First-principles data

A Mn_{In} center (site 2 of 2) in indium(III) antimonide-IV in Cmcm, #63 (1 in 12) was studied in GGA-PBEsol, where its unit-cell parameter a equals 5.989 Å, its unit-cell edge length b equals 6.151 Å, its c-axis lattice parameter equals 17.33 Å, its avg. dopant–NN distance (8 neighbors) equals 3.065 Å and its ΔV/V (per-atom volumes) equals -2.366 %. A Mn_{Au} center in Au1 Ca2 Cu1 P2 in P-6m2, #187 (1 in 4) was studied in GGA-PBEsol, where its unit-cell parameter a equals 4.089 Å, its c-axis lattice parameter equals 7.828 Å, its avg. dopant–NN distance (3 neighbors) equals 2.217 Å and its ΔV/V (per-atom volumes) equals -1.492 %.